crystal	space group	case	observed	functional	result
Ag2CdGeTe2S2	C2, No. 5	-	-	hybrid DFT (HSE06)	calculated smallest valence-to-conduction band separation at the same k-point 1.06 eV; calculated band gap including spin-orbit coupling 0.96 eV; ρ 5.46 g/cm^3; energy above the lowest-energy combination of other phases 29 meV per atom
CuAsTe	Pnma, No. 62	-	-	r2SCAN+rVV10	bulk modulus 63 GPa
FeIr	P-6m2, No. 187	-	-	DFT (r2SCAN)	site magnetic moment (max.) 2.97 μB; magnetization 0.00 T; modulus of the electron spin polarization P(E_F) 0.00 %; energy of the lowest non-ferromagnetic order relative to the ferromagnetic state -216 meV per magnetic atom
CaMo2O4	I-4m2, No. 119	-	-	r2SCANh	calculated band-gap energy 1.93 eV
W11Cr5	Pm, No. 6	-	-	DFT (r2SCAN)	site magnetic moment (max.) 1.63 μB; magnetization 0.02 T; modulus of the electron spin polarization P(E_F) 28 %; energy of the lowest non-ferromagnetic order relative to the ferromagnetic state -57 meV per magnetic atom
YIrSi	Pnma, No. 62	(101) surface plane	-	r2SCAN+rVV10	electron work function 2.98 eV
Na3Os4O12	Im-3, No. 204	-	-	a learned potential, on slabs that it relaxed and DFT didn't	weighted surface energy ⟨γ⟩ from the Wulff construction (slabs optimised with an ML potential, not with DFT) 1.23 J m⁻²; area fraction of the dominant facet family in the Wulff shape (MLIP-relaxed slabs, no DFT relaxation) 48 %; Wulff shape flatness (MLIP-relaxed slabs, no DFT relaxation) 1; elongation of the Wulff polyhedron based on surface slabs relaxed by a machine-learned force field instead of DFT 1; equilibrium morphology sphericity (slabs optimised by ML potential, not by DFT) 0.97
Mn5Fe3	Cmmm, No. 65	(221) surface plane	-	DFT (r2SCAN)	E_surf 2.01 J m⁻²
Pd2Cd	Pnma, No. 62	-	-	DFT (r2SCAN)	ρ 11.08 g/cm^3; energy above the lowest-energy combination of other phases -7 meV per atom; cohesion energy 3.45 eV atom⁻¹; DOS at E_F 0.25 per eV per atom
TeSeO4	Ima2	Mn on Se's site	-	r2SCAN, against HSE06's band edges	donor energy level below the bottom of the conduction band 2.70 eV; energy of the defect's acceptor level (E_VBM = 0) 1.79 eV
tetragonal Y2Ge2O7	-	-	-	the study of doping limits (r2SCAN, against HSE06's band edges)	n-type doping limit below the CBM 0.97 eV; p-type Fermi-level pinning energy above the valence-band maximum 1.94 eV
α-quartz SiO2	P3_221, No. 154	start: r²SCAN	band gap = 9.0 eV (quartz, approximate)	GW (G0W0 from r2SCAN)	calculated band-gap energy 9.75 eV
Ag2Hf(PO4)2	P-3, No. 147	start: r²SCAN	-	G0W0 from r2SCAN	smallest direct quasiparticle gap from G0W0 on top of r2SCAN 5.86 eV; minimum direct gap minus fundamental gap from G0W0 on top of r2SCAN 0.11 eV
Cs2SrTa2O7	I4/mmm	-	-	DFT (r2SCAN)	net magnetization 0.00 μB per atom
KTaOCl4	C2, No. 5	-	-	HSE06+D3	calculated band-gap energy 4.26 eV
Sc2HfTaN4	P-6m2, No. 187	-	-	DFT (r2SCAN)	formation energy -1.94 eV atom⁻¹
Ca2Pt2Sb	Immm, No. 71	(112) surface plane, sites: 2	-	the study of adsorption in the RPA (on RPBE's orbitals and structures)	RPA site energy difference for adsorbed H (atop minus most favorable other site) 0.19 eV
Al2Te2Se	Cc, No. 9	-	-	r2SCAN+rVV10	formation energy -0.67 eV atom⁻¹
ZrCu2Zn	Fm-3m, No. 225	(221) surface plane	-	DFT (r2SCAN)	E_surf 1.97 J m⁻²
Ge3TeSe2	P-3m1, No. 164	-	-	DFT (PBEsol)	bulk modulus 27 GPa
rocksalt CdS	-	-	CdS (P63mc): cohesive energy = 2.84 eV per atom (heats of formation); CdS (phase not stated): density = 4.82 g/cm³ (single crystal, hexagonal, class 6mm)	r2SCAN+rVV10	ρ 6.00 g/cm^3; energy above the lowest-energy combination of other phases 38 meV per atom; cohesion energy 2.95 eV atom⁻¹
Co28Al	I-43m, No. 217	N(i) center	-	DFT (r2SCAN)	N–host binding energy for a single guest atom -0.97 eV; volume change on inserting one N atom 5.5 Å^3; total magnetic moment of the cell with one extra N atom relative to the pristine cell -0.16 μB
Cd4Te6O13Cl6	P-1, No. 2	-	-	hybrid DFT (HSE06)	calculated smallest valence-to-conduction band separation at the same k-point 4.73 eV; calculated band gap including spin-orbit coupling 4.60 eV
CdGa4Sb4Se	R3m	-	-	a fit to the RPA's screening (on r2SCAN's bands)	inverse screening length μ 1.14 Å⁻¹